DFT results

We ran r²SCAN ΔSCF on a Zn atom (neighbours O at 1.90, 1.96, 1.98 and 2.05 Å; nearest metal Zn at 3.07 Å; 2.46 Å from the defect) at interstitial H (charge +1; as a hydroxyl; nearest metals Zn at 2.5 Å, Zn at 2.5 Å, In at 2.8 Å, Zn at 3.4 Å and In at 3.5 Å) in low-density non-crystalline InGaZnO4 (mass density 5.53 g/cm³) (remark: not checked against measurements; a learned potential made the glass; without the cell's charged background, about 0.2 eV higher per unit of positive charge) and found that its core-level Zn 2p binding-energy shift (relative to its element's mean in the defect-free film) is 0.04 eV.